First-principles data

Compound & Symmetry & Method & Remark & Formation energy [eV/atom] \\
\hline
RbCdAsF6 & P312 & TM & doubtful: it includes the strain energy of another functional's geometry & -2.29 \\